DFT results

rev-vdW-DF2 predicts that scission of surface-bound Mo(CO)6 into surface-bound Mo(CO)5 and CO on Mo(110) has a breaking Mo-C bond distance at the TS of 2.73 Å, a magnitude of the TS imaginary frequency with the slab atoms held fixed of 48 1/cm, a net QTAIM charge on the adsorbate in the transition state of -2.97 e and a zero-point energy correction to the forward activation energy of 0.00 eV.